Compound & Symmetry & Case & Method & Remark & Result \\
\hline
C1 N3 Nb4 & No. 44 & ε_[010] = +3.6%, uniaxial & optB88-vdW & - & density of states within about 0.2 eV of the Fermi level 0.406 states/eV per atom \\
wurtzite ZnO & P63mc & -1.5% biaxial strain in the (0001) plane & DFT-PBEsol & - & lowest optical phonon at the zone centre (negative if imaginary) 83.34 cm⁻¹ \\
Ba1 Ga2 O6 Sn1 & No. 155 & keeping the BaAl2SnO6 lattice & DFT-PBEsol & - & mean distance to the nearest neighbour 1.994 Å; mean distance from the Ga site to its 6 nearest neighbours 1.960 Å \\
Co2 Fe4 Ni1 Pt1 & No. 38 & ε_[100] = -2.4%, uniaxial & EAM (force field) & doubtful: it relaxed to a cell whose proportions differ from the given one's by over 8% & volume 11 Å³/atom \\
ordered In0.75Ga0.25N & No. 12 & ε_biax = -0.8% in the (001) plane & DFT-PBEsol & - & lattice constant a 10.10 Å; lattice constant b 4.546 Å; lattice constant c 9.120 Å; density 8.335 g/cm³; mean distance to the nearest neighbour 2.195 Å; shortest distance from Ga to its first shell of neighbours 2.128 Å \\
Ba1 O6 Pb1 Ti2 & No. 25 & - & MACE-MPA-0 (machine-learned potential) & doubtful: it relaxed to a cell whose proportions differ from the given one's by over 8% & volume 14 Å³/atom \\
ordered In0.5Al0.25Ga0.25N & No. 156 & ε_[11-20] = -1.6%, uniaxial & DFT-PBEsol & - & lattice constant a 3.331 Å; lattice constant c 10.98 Å; density 6.082 g/cm³; mean distance to the nearest neighbour 1.968 Å; shortest distance from Al to its first shell of neighbours 1.865 Å; longest distance from Al to its first shell of neighbours 2.000 Å \\
C5 Si3 Ta2 & No. 156 & - & SCAN & - & density of states within about 0.2 eV of the Fermi level 0.259 states/eV per atom \\
Re1 Se2 Te2 W1 & No. 156 & - & PBE+D3(BJ) & - & volume 22 Å³/atom \\
ScInSiGeO7 & P1 & - & DFT-r2SCAN & - & volume 12 Å³/atom \\
Pt1 S4 Zr1 & - & 2D slab, +2% in-plane uniaxial strain perpendicular to the shortest lattice vector & DFT-PBEsol & - & calculated band gap 0.8 eV \\
Fe1 Li1 Ni2 O4 & No. 113 & - & DFT-r2SCAN & - & magnetic moment 0.0 μB/atom \\